Task: estimate the Meep, on r2SCAN result for cubic Ge6Os7Sc4 (space group Im-3m).
Answer: wire-grid extinction ratio at 365 nm 43.8 dB and wire-grid transmittance at 365 nm 62 %

Task: estimate the r2SCAN0 result for SrMg2O3 (space group Cmc21).
Answer: energy of formation -2.86 eV per atom

Q: What does DFT-r2SCAN give for the (331) surface of fcc La (space group Fm-3m)?
A: The work function is 2.92 eV.
When La (α, hexagonal, P63/mmc) is measured, the work function is 3.5 eV.

Q: What does DFT-r2SCAN give for ScNi4Sn (space group F-43m)?
A: The net moment is 0.00 μB per atom.

Q: What does r2SCAN+rVV10 give for tetragonal OsPa2 (3 1 2) (space group I4/mcm)?
A: The work function is 3.63 eV.

Task: estimate the DFT (LDA) result for rhombohedral Pb3Sb8 (space group R-3m).
Answer: net moment 0.00 μB per atom

Q: What does r2SCAN+U give for Rb2NaVOF5 (space group I4mm)?
A: The shear modulus is 28 GPa and the Young's modulus is 71 GPa.

Q: What does DFT-r2SCAN give for tetragonal KMgP (space group P4/nmm)?
A: The energy of formation is -0.81 eV per atom.

Task: estimate the DFT-r2SCAN result for orthorhombic P2SSc3 (space group Immm).
Answer: net moment 0.00 μB per atom

Task: estimate the DFT-r2SCAN result for cubic AlMg4Sc3 (space group Im-3m).
Answer: redness a* less yellowness b* 1.1

Q: What does DFT-r2SCAN give for orthorhombic CaCuGa4 (space group Cmcm)?
A: The shear modulus is 40 GPa and the Young's modulus is 100 GPa.

Task: estimate the DFT-r2SCAN result for tetragonal AsCuGa2S2 (space group I-4m2).
Answer: electronic permittivity 9.41, lowest optical vibration at Γ 74 cm⁻¹, highest vibration at Γ, with the longitudinal shift 349 cm⁻¹ and mean frequency of the polar vibrations 254 cm⁻¹

Q: What does DFT-r2SCAN give for tetragonal IrPrZr (space group P4/nmm)?
A: The shear modulus is 25 GPa and the Young's modulus is 69 GPa.

Q: What does strained cells' stresses (r2SCAN) give for AgZn2InSe4 (space group I-42m) (temperature: 900, bands: hse06, carriers: electrons, doping: 19)?
A: The longitudinal modulus, as AMSET was given it is 85 GPa.

Task: estimate the DFT-PBEsol result for tetragonal Al2Cu3Pd4 (1 0 9) (space group I4/mmm).
Answer: work function 4.90 eV

Task: estimate the r2SCAN+U result for Na3Mn2SbO6 (space group C2/m).
Answer: energy of formation -1.97 eV per atom